Formula, Space group, System, Functional, Result
CoMnO4, Pmc2_1, -, r²SCAN+U+rVV10, bulk modulus 78 GPa
BaSnF4, P4/nmm, (001) surface, r²SCAN+rVV10, surface energy 0.16 J/m²
Sr4Ni3O10, P2_1/c, -, DFT (r2SCAN), energy of formation -2.05 eV per atom
SrCu9Si4, I4/mcm, -, DFT (r2SCAN), net moment 0.00 μB per atom